Calculated properties

crystal  symmetry  case  theory  result
PdAuIn  Imma  on the lattice of NiAuIn  HSE06 hybrid DFT  calculated band gap 0.0 eV
Zr4SnC2Se  P-6m2  -  DFT (PBEsol)  lowest optical phonon at the zone centre (negative if imaginary) 75.93 cm⁻¹; resistivity from phonons at 300 K (in the basal plane) 22.08 μΩ cm; electron-phonon coupling constant λ 0.369; electrons' mean free path at 300 K 7.605 nm
LaRhSn3  I4mm  -  HSE06 hybrid DFT  formation energy -0.8 eV/atom
Rb2As2Cl3F5  P1  -  HSE06 hybrid DFT  calculated band gap 5.5 eV